Simulation summary

r2SCAN+rVV10 on rescaled r2SCAN geometries predicts that Cl trapped at a vacancy of C in TiC (Fm-3m) (Cl next to 6 Ti and 12 C, including the vacancy's formation, Cl taken from Cl2 gas, removed C referred to the pure element) (remark: not checked against measurements) has a heat of solution without zero-point correction of 0.22 eV and a solution energy including r2SCAN zero-point energy of 0.27 eV.
RPBE on r2SCAN geometries gives a Ca-for-Ta substitution (Ca$_\text{Ta}$) in tantalum nitride (P-62m) (most stable of the symmetry-inequivalent sites) (remark: not checked against measurements; may not be converged with the cell's size) a solution energy of Ca relative to bulk Ca and bulk Ta of 0.56 eV.
r2SCAN predicts that an Os-for-N substitution (Os$_\text{N}$) in molybdenum mononitride (Pnma) (rich limits from the elemental reference phases or the onset of spontaneous vacancy formation, neglecting secondary compound phases) (remark: not checked against measurements; the perfect host can distort, which makes this less sure) has a heat of solution of bulk osmium at the Mo-rich limit of 7.11 eV and a heat of solution of bulk osmium at the N-rich limit of 8.14 eV.
optB86b-vdW on r2SCAN geometries gives a K-for-vanadium substitution (K$_\text{V}$) in vanadium nitride (P-6m2) (remark: not checked against measurements; a structure wasn't relaxed in its final electronic state) a solution energy of K relative to bulk K and bulk V of 9.64 eV.
r2SCAN on r2SCAN+rVV10 geometries gives one N2 molecule in MgAl$_2$O$_4$ glass (site of lowest insertion energy in one supercell, nearest atom of the unperturbed glass 1.59 Å from its center, tightest contact N–Mg 2.27 Å) (remark: not checked against measurements; a learned potential made the glass; bonds of the glass change) an incorporation energy relative to the isolated gas species (negative if bound) of 1.25 eV.
PBEsol on r2SCAN geometries gives interstitially incorporated Au in amorphous Al$_2$O$_3$ (in charge state +3, E$_F$ = (E$_{VBM}$ + E$_{CBM}$)/2, averaged over the most favourable site per cell) (remark: not checked against measurements; a learned potential made the glass) a solution energy with bulk gold as the reference state of 6.02 eV and an insertion energy relative to an isolated Au atom of 2.29 eV.
r2SCAN+rVV10 predicts that one He atom in WO$_3$ glass (site of lowest insertion energy in one supercell, nearest atom of the unperturbed glass 3.51 Å from its center, tightest contact He–O 3.50 Å) (remark: not checked against measurements; a learned potential made the glass; its cells are open ones, with large voids) has an incorporation energy relative to the isolated gas species (negative if bound) of -0.02 eV and a zero-point energy correction to the solution energy of 0.01 eV.
PBEsol on r2SCAN geometries gives interstitial Rh in TiSi (Pnma) (remark: not checked against measurements) an E$_{sol}$(Rh) vs. bulk Rh of 2.66 eV.
optB86b-vdW on r2SCAN geometries predicts that Ga on N's site in Nb4N3 (I4/mmm) (the lowest of the inequivalent sites) (remark: not checked against measurements) has a defect formation energy of dissolved Ga, chemical potentials set by bulk Ga and N$_2$ of 6.41 eV.
PBEsol on r2SCAN geometries predicts that interstitially incorporated Ag in amorphous AlN (in charge state +1, E$_F$ = (E$_{VBM}$ + E$_{CBM}$)/2, averaged over the most favourable site per cell) (remark: not checked against measurements; a learned potential made the glass; the glass settled further in some cells) has a solution energy with bulk silver as the reference state of 1.56 eV and an insertion energy relative to an isolated Ag atom of -1.52 eV.
r2SCAN+rVV10 on r2SCAN geometries gives interstitially incorporated Mo in amorphous GeSe (in charge state +1, E$_F$ = (E$_{VBM}$ + E$_{CBM}$)/2, averaged over the most favourable site per cell) (remark: not checked against measurements; a learned potential made the glass) a solution energy with bulk molybdenum as the reference state of 0.39 eV and an insertion energy relative to an isolated Mo atom of -5.60 eV.
r2SCAN on r2SCAN+rVV10 geometries gives one Kr atom in amorphous Zr2Al2O7 (at one cell's lowest site, centred 2.4 Å from the nearest atom of the undisturbed glass, closest contact Kr to O 2.73 Å) (remark: not checked against measurements; a learned potential made the glass; bonds of the glass change) an incorporation energy relative to the isolated gas species (negative if bound) of 2.06 eV.